Simulation summary

ordered W₀.₅Mo₀.₅O₃ (Pmn2₁)
functional: r²SCAN+U+rVV10
density: 6.36 g/cm³
energy above competing phases: 52 meV/atom